Simulation summary

Within DFT-r2SCAN, CdIrLiH6 (space group F-43m, cubic) is found to have a highest ν_NQR(H) of 0.066 MHz.
Fr2NaGaCl6 (space group Fm-3m) was studied in r2SCAN+rVV10, where its highest ν_NQR(Cl) equals 13.8 MHz.